Calculated properties

r2SCAN predicts that orthorhombic MgGePAs (#24) (on the lattice of MgSnPAs) (remark: doubtful) has an average ε_∞ of 10.28 and an isotropically averaged refractive index n(λ → ∞) of 3.205.
r2SCAN gives trigonal ZrPd2O6 (#162) (remark: without LO-TO splitting) a maximum zone-center phonon frequency (no LO-TO splitting) of 728 cm-1.
SG4 gives monoclinic Sc2InYN4 (#10) a direction-averaged hole mass m_h (harmonic mean) of 0.398 m0, a G_Hill of 126.1 GPa, a Hill-averaged Young's modulus of 310.0 GPa, a polycrystalline Poisson's ratio ν (Hill average) of 0.229 and a longitudinal wave speed c_L in a polycrystal of 7.795 km/s.
r²SCAN+D3(BJ)-ATM predicts that monoclinic MgZn3Se4 (#6) (remark: doubtful: it includes the strain energy of another functional's geometry) has an E_form of -0.98 eV per atom.
r²SCAN+D3(BJ) predicts that Zn5S2Se2Te (R3m) (+3% biaxial strain in the (10-10) plane) has a volume per atom of 23.0 Å³/atom.
GAM gives tetragonal lithium aluminum disulfide (LiAlS2) (#115) (remark: doubtful) a direction-averaged hole mass m_h (harmonic mean) of 1.384 m0.
r2SCAN predicts that Mg4ZnTe5 (I-4m2) has an E_form of -0.95 eV per atom.
r2SCAN gives CaZnHgF6 (Imm2) a density of 6.127 g/cc, an average distance from each atom to its closest neighbor of 2.218 Å, an a of 3.832 Å, a b lattice parameter of 5.362 Å, a c-axis length of 11.08 Å and an average Zn-site bond length (8 nearest neighbors) of 2.215 Å.
EV93 gives monoclinic Cu2CdSiSSe3 (#8) (remark: doubtful) an average ε_∞ of 7.885 and an isotropically averaged refractive index n(λ → ∞) of 2.808.
r2SCAN predicts that tetragonal CsRbBr2F2 (#107) (at 4 GPa) has an a of 3.955 Å, a c-axis length of 19.37 Å, a density of 4.562 g/cc, an average distance from each atom to its closest neighbor of 2.516 Å, a smallest first-neighbour distance of bromine of 2.319 Å and a maximum first-shell bond length around bromine of 2.626 Å.
rVV10 predicts that rhombohedral Sn3TeSe8 (#166) (+1.5% shear strain between [11-20] and [0001]) has a lowest optical phonon frequency at Γ (imaginary shown as negative) of 45.81 cm-1.
PET-OMat-S (machine-learned potential) predicts that monoclinic Li3PSSe3 (#8) has an E_form of -0.81 eV per atom.